1. iron monoantimonide (FeSb) (P63/mmc), ISPIN = 1: LAK mean density of states in a window of roughly ±0.4 eV centred on EF 0.940 states/eV per atom
2. C14 HfFe2 (P63/mmc), +2.25% uniaxial strain along [0001]: DFT-PBE (remark: doubtful) mean density of states in a window of roughly ±0.4 eV centred on EF 0.871 states/eV per atom
3. VW2MoSi8 (Cmmm): SCAN (remark: doubtful: the average over energy may be far from the value at the Fermi level itself, and can even change the other way) mean density of states in a window of roughly ±0.4 eV centred on EF 0.239 states/eV per atom
4. VHf3CN3 (Amm2), ISPIN = 1: DFT (LDA) mean density of states in a window of roughly ±0.4 eV centred on EF 0.409 states/eV per atom
5. WHf2TaO8 (Cmm2): RPBE mean density of states in a window of roughly ±0.4 eV centred on EF 0.526 states/eV per atom
6. Ni5CoFe6 (P4/mmm): DFT (LDA) mean density of states in a window of roughly ±0.4 eV centred on EF 1.076 states/eV per atom, near-EF spin polarization -10.83 %, highest spin moment of any atom 2.422 μB
7. cobalt(II) oxide (CoO) (Cmc21): DFT-PBEsol (remark: doubtful) mean density of states in a window of roughly ±0.4 eV centred on EF 0.843 states/eV per atom
8. Ti2CdSi (I4/mmm): DFT-PBE mean density of states in a window of roughly ±0.4 eV centred on EF 0.755 states/eV per atom